We ran r²SCAN ΔSCF on r²SCAN+rVV10 geometries on a surface O atom (bonded to Si, and to Ti of the adsorbate; 0.3 Å below the adsorbate-free surface's top heavy atom) beside the adsorbed product of the step O-Ti(C5H5)(NMe2)2* + O3 → O-Ti(NMe2)2(C5H5O3)* (earlier: TiCp(NMe2)3 binds at O-H and loses NMe2 as HNMe2) on α-cristobalite SiO2(101) with 4.9 Q³ silanols/nm² (adsorbed at a surface density of 0.61 × 10¹⁴ per cm²) (remark: its lab check passed, but had no case like this; the product may have lower forms) and found that its O 1s core ionization energy (relative to the vacuum level of the surface with no adsorbate, calibrated using one experimental peak) is 536.74 eV, its O 1s binding energy shift relative to the substrate peak is -1.23 eV, its initial-state contribution to the substrate-referenced oxygen 1s binding-energy shift is -0.31 eV and its ΔBE_final(O 1s) vs. substrate peak is -0.92 eV.
When an O atom (bonded to H, and to Si of the surface) of intact adsorbed OH on dimerized Si(100) (2×1) with a monolayer of H, one on each dimer atom (adsorbed at a surface density of 0.85 × 10¹⁴ per cm²) is calculated with r²SCAN ΔSCF on r²SCAN+rVV10 geometries (remark: its lab check passed, but had no case like this; a bond of the surface opens), the O 1s core ionization energy (relative to the vacuum level of the surface with no adsorbate, calibrated using one experimental peak) is 536.84 eV.